Crystal; Case; Method; Remark; Change in adsorption energy from the clean surface (positive if weaker) [eV]
atomic H adsorbed on Ni/Si-terminated NiSi(111) precovered with 1.9 (EtCp) per nm²; 1.54 nm² cell; r2SCAN+rVV10//rev-vdW-DF2; "the same calculation in rev-vdW-DF2 missed its lab check on clean surfaces; the clean surface's cell may differ in width"; 0.02
WO2Cl2 adsorbed on Si-terminated tetragonal WSi2(112) precovered with 4.0 N(CH3)2 per nm²; 1.24 nm² cell; rev-vdW-DF2; "this method missed its lab check on clean surfaces; the surface itself rearranges; the layer rearranges into a higher form than its reference, and a lower one may exist; it may split as it lands"; 1.45
Si2Cl6 on Si-terminated CoSi2(111) with 1.3 iPr-amd nm⁻² preadsorbed; 1.49 nm² cell, iPr-amd: N,N'-diisopropylacetamidinate; rev-vdW-DF2; "this method missed its lab check on clean surfaces; the clean surface's cell may differ in width"; -0.03
SiH2I2 on Ru/Si-terminated RuSi(110) (CsCl type) with 5.1 I/nm² precoverage; 0.97 nm² cell; RPBE//rev-vdW-DF2; "the same calculation in rev-vdW-DF2 missed its lab check on clean surfaces; it may split as it lands; it binds differently on the clean surface"; 1.75
H2 on the Al/Sc-terminated (111) surface of Al3Sc at an initial N(CH3)2 coverage of 4.3 nm⁻²; 1.16 nm² cell; optB88-vdW//rev-vdW-DF2; "the same calculation in rev-vdW-DF2 missed its lab check on clean surfaces; it binds differently on the clean surface"; -0.06
CH2CH2I on Ir(111) with 1.9 hfac nm⁻² preadsorbed; 1.61 nm² cell, hfac: hexafluoroacetylacetonate; RPBE//rev-vdW-DF2; "the same calculation in rev-vdW-DF2 missed its lab check on clean surfaces; the clean surface's cell may differ in width"; 0.60
CHOH(ads) on (CH3)3CN-precovered Mo(110) with a (CH3)3CN areal density of 2.9 × 10^14 cm⁻²; 1.75 nm² cell; r2SCAN+rVV10//rev-vdW-DF2; "the same calculation in rev-vdW-DF2 missed its lab check on clean surfaces; an adsorbed state may be short-lived; the clean surface's cell may differ in width"; 0.22
Si3H8 adsorbed on the Si-terminated (10-12) face of NbSi2 after preadsorption of 7.8 CH3O species per nm²; 1.53 nm² cell; r2SCAN+rVV10//rev-vdW-DF2; "the same calculation in rev-vdW-DF2 missed its lab check on clean surfaces; the surface itself rearranges; an adsorbed state may be short-lived; it may split as it lands; it binds differently on the clean surface"; 1.24
H atom adsorbed on Rh(211) precovered with 2.2 methylcyclopentadienyl (MeCp) groups per nm²; 1.78 nm² cell; rev-vdW-DF2; "this method missed its lab check on clean surfaces; the clean surface's cell may differ in width"; 0.07
H* on Al-terminated RuAl(100) pre-covered with 9.3 Al nm⁻²; 1.07 nm² cell; r2SCAN+rVV10//rev-vdW-DF2; "the same calculation in rev-vdW-DF2 missed its lab check on clean surfaces; the clean surface was searched harder than the layer"; -0.08
MoBr4 adsorbed on the Si-terminated (110) face of Mo3Si after preadsorption of 3.7 N(CH3)2 species per nm²; 1.35 nm² cell; optB88-vdW//rev-vdW-DF2; "the same calculation in rev-vdW-DF2 missed its lab check on clean surfaces; the layer rearranges into a higher form than its reference, and a lower one may exist; it may split as it lands; the search may have missed a lower arrangement of the layer"; 1.38
H2 adsorbed on Co/Si-terminated CoSi(100) precovered with 17.9 H per nm²; 1.17 nm² cell; RPBE//rev-vdW-DF2; "the same calculation in rev-vdW-DF2 missed its lab check on clean surfaces; it binds differently on the clean surface"; 0.46